DFT results

Au (Fm-3m), migration of a substitutional Ge impurity atom into a neighboring V_Au, jump distance 2.92 Å, fractional displacement (0, 0.5, 0.5)
functional: RPBE + a wind-force scattering model
remark: the same calculation in r2SCAN missed its lab check
electron-wind coefficient K, the wind's effective charge times the resistivity (negative if pushed along the electron flow) (current along the jump): -404 μΩ cm

Ru (P63/mmc), jump of one solute In atom into a neighboring Ru vacancy, 2.64 Å jump with fractional vector 0.33, 0.67, 0.5
functional: LAK + a wind-force scattering model
remark: the same calculation in r2SCAN missed its lab check; its sign is often wrong in transition metals
electron-wind coefficient K, the wind's effective charge times the resistivity (negative if pushed along the electron flow) (current along the jump): 71 μΩ cm